Simulation summary

transition-state theory with Eckart tunneling on PW6B95-D3(BJ)//ωB97X-D3(BJ) (ωB97X-V for some structures) gives the gas-phase ligand exchange Ru(acac)2(CO)2 + BH3 → RuH(acac)(CO)2 + BH2OC(CH3)(CHC(CH3)(O)) (acac: acetylacetonate) (remark: not checked against measurements; overstated, as the saddle lies below the reactants) a log₁₀ of the rate coefficient in cm³ molecule⁻¹ s⁻¹ at 100 °C in the high-pressure limit of -10.5, a log₁₀ of the rate coefficient in cm³ molecule⁻¹ s⁻¹ at 200 °C in the high-pressure limit of -11.1, a log₁₀ of the rate coefficient in cm³ molecule⁻¹ s⁻¹ at 300 °C in the high-pressure limit of -11.5 and a log₁₀ of the rate coefficient in cm³ molecule⁻¹ s⁻¹ at 400 °C in the high-pressure limit of -11.8.

PBEsol on rescaled r2SCAN geometries gives Cl trapped at a vacancy in Ag (Fm-3m) (Cl next to 12 Ag, including the vacancy's formation, Cl taken from HCl with release of H2) (remark: not checked against measurements) an E_sol (no ZPE) of 1.06 eV and an E_sol incl. r2SCAN ZPE of 1.03 eV.

r2SCAN gives (C_O + H) near the a-SiO₂/a-InGaZnO₄ interface (model 2) (in the amorphous InGaZnO₄, 3.4 Å away from interface 2) (remark: one site in one model; a metastable level in HSE06; the glass itself may hold the carrier; includes a wider rearrangement of the stack; the same calculation in HSE06 missed its lab check) a trap energy ET − EV for the +2/+1 transition, with respect to the a-InGaZnO₄ valence band of 1.21 eV.

r2SCAN gives Mg at the coincidence interface of Cu(001) with TiN(001) (most stable site, one solute atom per 0.83 nm², matched at 13:9 surface cells, rotated by 33.7°, TiN strained by 1.5% and 1.5%) (remark: an idealized interface, with no sites tried inside the TiN) a solute-to-nearest-Cu distance for the Mg solute of 2.56 Å, a q_Bader of the Mg solute of 1.60 e and a volume of the Voronoi polyhedron around the Mg solute of 14.3 Å³.

r2SCAN predicts that O on As's site next to Si on Ga's site in zinc-blende GaAs (F-43m) (charge 0, Cs symmetry, atom: the defect's O, with 1 Si and 1 Ga as neighbours) has a largest principal self-force constant with all other atoms frozen of 32.0 eV/Å², a self-force constant along the middle principal axis with the rest of the lattice frozen of 4.13 eV/Å² and a lowest eigenvalue of the single-atom Hessian (all other atoms frozen) of 2.62 eV/Å².

CCSD(T)//ωB97X-D3(BJ) gives the gas-phase dissociative ionization e⁻ + YCl2(NEtMe) → YCl(NEtMe) + Cl⁺ + 2 e⁻ (remark: not checked against measurements) a 0 K thermochemical threshold energy of 18.25 eV.

RPBE//rev-vdW-DF2 predicts that the reaction SiH2Cl2* → SiHCl2* + H* on Co/Si-terminated CoSi(100) precovered with 13.7 Si per nm² (1.17 nm² cell) has a reverse barrier referenced to the products adsorbed separately of 1.81 eV and a transition-state energy relative to the gas-phase reactant of 0.81 eV.

LAK on r2SCAN geometries predicts that bulk GaP (F-43m) in which 3.12% of the phosphorus sites are occupied by sulfur (impurity density 7.7×10²⁰ cm⁻³) (periodically doped with neutral impurities, r2SCAN cell parameters from before doping, excluding SOC) (remark: the same calculation in HSE06 missed its lab check; the sampled k-points may miss some valleys) has a Fermi energy measured from the top of the valence band of 2.471 eV, an electron conductivity effective mass of 0.452 mₑ and an unscreened plasma frequency of 1.53 eV.

harmonic transition-state theory on r2SCAN+rVV10//rev-vdW-DF2 gives the reaction Al(CH3CH(CH2)CH3)3* → Al(CH3CH(CH2)CH3)2* + CH3CH(CH2)CH3* on Al/Sc-terminated Al3Sc(111) precovered with 2.0 (MeCp) per nm² (simulation cell of 2.03 nm² in the surface plane) (remark: the same calculation in rev-vdW-DF2 missed its lab check on clean surfaces' barriers; the surface itself rearranges; may be too fast, as any rise to the separated fragments isn't counted) a 200 °C forward rate constant, log10(k/s⁻¹) of 7.9, a 300 °C forward rate constant, log10(k/s⁻¹) of 8.6 and a 400 °C forward rate constant, log10(k/s⁻¹) of 9.1.

rev-vdW-DF2 predicts that the band of the antisymmetric Si-N stretch of N bonded to two C and Si (mixed with the symmetric N-C stretch of CH3 bonded to N; one mode per cell) at the reacting site after the step N-H* + SiMe2(NMe2)2 → N-SiMe(NMe2)2* + CH4 on β-Si₃N₄(0001) surface terminated with 6.0 NH₂ and 6.0 NH per nm² (lateral cell size 1.5 nm²) (remark: the product may have lower forms) has an average interatomic distance in the bonds that stretch of 1.750 Å.

PBEsol predicts that Zn_5 cluster on Si(100)-(2×1) with H on both dimer atoms, one apiece (most stable cluster geometry obtained, surface reaction not included) (remark: the same calculation in r2SCAN+rVV10 missed its lab check) has an energy gain per atom on clustering of isolated adatoms (positive if clustering is favorable) of 0.24 eV, an adatom detachment energy (one atom, final state an isolated adatom) of 0.33 eV, a formation energy per atom relative to the bulk metal of 0.98 eV, an Eb/n relative to isolated gas-phase atoms (positive = bound) of 0.61 eV and a fragmentation energy into adsorbed clusters of 3 and 2 atoms of 0.37 eV.

HSE06 gives an O vacancy near the interface of orthorhombic HfO2(100) on amorphous Al2O3 (2.1 Å into the orthorhombic HfO2 from interface 2, at a site bonded to 3 Hf) (remark: one site in one model; this method missed its lab check; includes rebonding) a ΔQ (0/-2) of 7.7 amu^½ Å.

DD-PBE0 on HSE06 geometries gives a Ca_{Al}-Zr_{Al} pair in α-Al₂O₃ (charge -1, spin 1/2, about C3 symmetry, nucleus: Zr with 6 O at 2.07 to 2.14 Å, part of the defect and with the most spin) (remark: hardly checked against measurements for such a metal; the orbital term is left out, and may be large; the isotropic part lacks core polarization) a ⁹¹Zr dipolar hyperfine term T (A∥ = a_iso + 2T) of -20.0 MHz.

r2SCAN predicts that the Cl_{N} defect in BN (#216) (zero net charge) has a nearest-neighbor Cl–B distance of 1.82 Å, a bond-stretching force constant k between Cl and its nearest B neighbor of 8.8 eV/Å², a chlorine–boron separation for the 2nd to 3rd closest neighbouring boron atoms of 1.83 Å, a bond-stretching force constant between chlorine and each of its 2nd to 3rd closest boron atoms of 7.6 eV/Å², a d(Cl–B) for the 4th nearest B atom of 2.24 Å and a spring constant along the line from chlorine to the 4th closest boron atom of 4.3 eV/Å².

HISS + one-dimensional multiphonon theory with HSE06 coupling gives an Oᵢ-Oᵢ pair in ZnGaInO₄ (#10) (cation-ordered cell, M = 1 μB at charge -1, M = 0 μB at charge -2) (remark: one charge is never the lowest (negative U); the pair isn't bound at some charges; from an extrapolated curve; other routes probably dominate; such values missed their lab check badly, and real capture can be far faster) a direct multiphonon hole capture cross-section at 300 K, charge state -2 of 6.6e-17 cm².

HSE06 gives an N atom (bonded to 2 Al at 1.93 to 2.10 Å and 2 Ga at 1.93 to 1.96 Å; 3.2 Å from the defect's centre; 0.8 Å into the Al0.25Ga0.75N from the interface at the N face (000-1) of Al0.25Ga0.75N) at an N dangling bond (backed by three Al) (charge -1; 1.3 Å into the Al0.25Ga0.75N from the interface at the N face (000-1) of Al0.25Ga0.75N) in a stack of Al₂O₃ on (0001)-oriented Al₀.₂₅Ga₀.₇₅N (remark: one small model of the interface; the glass has partly ordered) a ground-state N partial charge from intrinsic atomic orbitals of -0.92 e.

optB88-vdW//rev-vdW-DF2 gives MoO2Br2 adsorbed on Si-terminated Mo3Si(110) precovered with 16.3 O per nm² (1.35 nm² cell) (remark: the same calculation in rev-vdW-DF2 missed its lab check on clean surfaces; the surface itself rearranges; the layer rearranges into a lower form than its reference; it may split as it lands; the layer has a lower arrangement that the search missed; the search may have missed a lower arrangement of the layer; may include a further rebuilding of the surface) an energy of adsorption (negative = exothermic) of -2.84 eV.

PBE0-D3(BJ)/SMD//B3LYP-D4 gives hydrolytic cleavage of the Si-O linkage of Si(CF₃)(OH)₂-OSiH₃ in neutral water (cluster model, low-k film or silane monolayer) (associative pathway in pure water, 3 extra explicit H2O) (remark: this method missed its lab check) a free energy of the product complex with respect to the isolated reactants at 25 °C of 14.2 kJ/mol.

HSE06 predicts that a Sn_{Hf}-Ti_{Hf} pair in monoclinic HfO₂ (#14) (charge -1, spin 1/2, about C1 symmetry, nucleus: O with 1 Ti at 2.02 Å and 2 Hf at 2.03 to 2.09 Å, 2.02 Å from the atom with the most spin) has a ¹⁷O principal hyperfine coupling constant (smallest in magnitude) of 1.01 MHz, an intermediate-magnitude principal value of the ¹⁷O hyperfine tensor of 5.44 MHz, a principal component of A(¹⁷O) with the largest absolute value of 7.55 MHz and a core-polarization contribution to the ¹⁷O isotropic hyperfine coupling constant of -0.37 MHz.

r2SCAN+rVV10 gives a neutral Mg atom on Ga's site in clean GaAs(001) with the c(4×4)β reconstruction (1.28 nm² slab cell) an avg. Mg-host bond length (Mg in atomic layer 3) of 2.58 Å, a mean Mg-host bond length, fifth atomic layer of 2.54 Å, a mean length of the Mg atom's bonds to the host (in the seventh atomic layer) of 2.55 Å and a mean bond length of Mg to its host neighbors in the ninth layer of 2.54 Å.

r2SCAN with half a core hole predicts that an O atom (neighbours Ga at 1.86 Å (which has 4 O), In at 2.12 Å (5 O), In at 2.14 Å (5 O); 2.19 Å from the defect) at an O vacancy (charge +2; the missing O was bonded to 1 In and 2 Ga; nearest metals Ga at 1.8 Å, Ga at 2.3 Å, In at 2.5 Å, In at 3.1 Å and In at 3.4 Å) in amorphous In-Ga oxide (In:Ga = 1:1) (1 eV broadening, energy scale calibrated to ZnO's measured peak) (remark: not checked against measurements; a learned potential made the glass) has a cross section at the 1st of 4 maxima in the O K-edge NEXAFS spectrum of 1.01 Mb, a cross section at the 2nd of 4 maxima in the O K-edge NEXAFS of 1.11 Mb, an O K-edge XAS peak height (absolute cross section, 3rd of 4 peaks) of 0.48 Mb and a σ_peak (O K-edge, peak 4 of 4) of 0.49 Mb.

HISS predicts that an Al vacancy near the interface of Al₀.₂₅Ga₀.₇₅N strained in-plane to the GaN(0001) lattice (6.1 Å into Al₀.₂₅Ga₀.₇₅N from interface 2, N-face GaN (0001̄) / Al₀.₂₅Ga₀.₇₅N, 4-fold N coordination) (remark: one site in one model; not converged with the cell's size; the same calculation in HSE06 missed its lab check) has an energy of the -2/-3 transition level relative to the valence-band edge of GaN of 2.51 eV.

HSE06 on r2SCAN geometries predicts that an In atom (with a share of the trapped electrons; neighbours O at 2.17, 2.18, 2.30 and 2.35 Å; nearest metal In at 2.87 Å; 4.0 Å from the defect) at interstitial H (charge -1; as a hydroxyl; nearest metals Ga at 2.4 Å, Ga at 2.4 Å, In at 3.0 Å, In at 3.0 Å and Zn at 3.3 Å) in a-InGaZnO (In:Ga:Zn = 3:1:1) (remark: such values missed their lab check, which had only other elements; a learned potential made the glass; metals trap two of the electrons, and in HSE06 such forms are almost never as stable as charge +1; includes a lasting rearrangement of the glass) has a ¹¹⁵In NQCC (C_Q) of -376 MHz and an asymmetry ηQ of the quadrupole coupling tensor of 0.29.

PBE0-D3(BJ)//ωB97X-D3(BJ) gives the gas-phase dissociative electron attachment e⁻ + AsMe2(NHtBu) → AsMe(NHtBu) + CH3⁻ (remark: not checked against measurements) a 0 K thermochemical threshold energy of 2.61 eV.